Calculations on Hf3RuOs2 [P-3m1] (pair: Os Ru) with a learned potential yield an energy cost of the most favorable two-atom site exchange from a machine learning interatomic potential, in cells relaxed by that potential and not by DFT of 0.01 eV and an E(lowest other ordering) − E(crystal) from an ML potential (ML-relaxed cells without DFT relaxation, smallest cells only unless clearly negative in another) of 1 meV/atom.

Calculations on Li2PdAg2 [R-3m, rhombohedral] (pair: Ag Pd) with a learned potential yield an energy cost of the most favorable two-atom site exchange from a machine learning interatomic potential, in cells relaxed by that potential and not by DFT of 0.05 eV and an E(lowest other ordering) − E(crystal) from an ML potential (ML-relaxed cells without DFT relaxation, smallest cells only unless clearly negative in another) of 42 meV/atom.

With a learned potential, we obtain for TiW6Re3 [P4/mmm, tetragonal] (pair: Re W) an energy cost of the most favorable two-atom site exchange from a machine learning interatomic potential, in cells relaxed by that potential and not by DFT of -0.08 eV and an E(lowest other ordering) − E(crystal) from an ML potential (ML-relaxed cells without DFT relaxation, smallest cells only unless clearly negative in another) of 0.0 meV/atom.

With a learned potential, we obtain for Ti2Nb2V3Zn5 [P-6m2, hexagonal] (pair: V Zn) an energy cost of the most favorable two-atom site exchange from a machine learning interatomic potential, in cells relaxed by that potential and not by DFT of 0.25 eV and an E(lowest other ordering) − E(crystal) from an ML potential (ML-relaxed cells without DFT relaxation, smallest cells only unless clearly negative in another) of 26 meV/atom.

Calculations on LiGa2Al4SnAs7 [R3m, rhombohedral] (pair: Al Ga) with a learned potential yield an energy cost of the most favorable two-atom site exchange from a machine learning interatomic potential, in cells relaxed by that potential and not by DFT of 0.03 eV and an E(lowest other ordering) − E(crystal) from an ML potential (ML-relaxed cells without DFT relaxation, smallest cells only unless clearly negative in another) of 0.0 meV/atom.